| Formula | Case | Theory | Remark | Effective correlation energy U (charge +1) [eV] |
|---|---|---|---|---|
| a Si vacancy near the interface of SiO2 on 4H-SiC(11-20) | 0.7 Å into the 4H-SiC from interface 2, at a site bonded to 3 C + 1 O | TASK | one site in one model; the defect moves or rebonds away from this site; includes a wider rearrangement of the stack; its rebonding leaves an atom further out short of a bond; not converged with the cell's size; a broken-symmetry spin state; the same calculation in HSE06 missed its lab check | 1.20 |